{"formula": "Th3Si2", "sg": "P4/mbm", "case": "(100) surface, ending in half a plane of Th over Si", "xc": "r2SCAN meta-GGA", "work function [eV]": 3.3}
{"formula": "Au₃PdLa₂Ge₄", "sg": "P4mm", "case": "(1 1 2) surface, outermost layer PdGe, subsurface La₂Au₂Ge₂", "xc": "r2SCAN meta-GGA", "work function [eV]": 4.1}
{"formula": "PbHgSr", "sg": "P6₃mc", "case": "(101̄0) surface, outermost layer HgPb, subsurface HgPb", "xc": "r2SCAN meta-GGA", "work function [eV]": 4.3}
{"formula": "Ti2Ag", "sg": "I4/mmm", "case": "(001) surface, ending in Ti over Ti", "xc": "r2SCAN meta-GGA", "work function [eV]": 4.0}